Simulation summary

Co3Sn2S2 (R-3m)
functional: r2SCAN meta-GGA
energy of formation: -0.3 eV per atom